Simulation summary

clean copper (111) surface, benzenethiol adsorbed, A = 0.88 nm² per cell by r²SCAN+rVV10 => E_ads of the molecule (negative = bound) -1.17 eV
selenium–osmium neutral-atom pair in isolation, head-on approach along the lowest potential curve found, at the stated c.m. energy by scalar-relativistic CCSD(T) (remark: not checked against measurements; lacks spin-orbit coupling, which matters here) => r_min at 1 eV 1.772 Å, r_min at 3 eV 1.708 Å, r_min at 10 eV 1.574 Å, r_min at 30 eV 1.392 Å, r_min at 100 eV 1.152 Å
bare Mo(110), reaction [C4H9S]* + AlEt3 → Et* + [C4H9S]AlEt2 (AlEt3 = triethylaluminium) at a full inhibitor layer of butanethiol (bound by BuSH → C4H9S* + ½ H2; 5.9 per nm²), 1.54 nm² cell, gas at 10 Pa by transition-state theory on optB88-vdW//r²SCAN+rVV10 (remark: not checked against measurements; from a constrained structure, not a true saddle; with estimated vibrations) => base-10 logarithm of the unimolecular rate constant from the adsorbed state in s⁻¹ at 250 °C -27.6
arsenic–mercury neutral-atom pair in isolation, lowest electronic state found, unrestricted calculation by scalar-relativistic r²SCAN => S² expectation value at an internuclear distance of 2.4 Å 3.76, S² expectation value at an internuclear distance of 2.6 Å 3.76, S² expectation value at an internuclear distance of 2.8 Å 3.76